When orthorhombic HfWMo2Si8 (Cmmm, #65) is calculated with SOGGA, the electronic density of states near the Fermi level (within about 0.4 eV) is 0.219 states/eV per atom. We ran GGA-PBEsol on the point defect As_Fe (next to 8 Fe) in cubic Fe11Si5 (Pm-3m, #221) (site fraction 1/22) and found that its electronic density of states near the Fermi level (within about 0.4 eV) is 0.662 states/eV per atom, its DOS spin polarization near EF is 37.30 %, its total spin magnetic moment of the cell is 21.01 μ_B and its highest spin moment of any atom is 2.655 μ_B.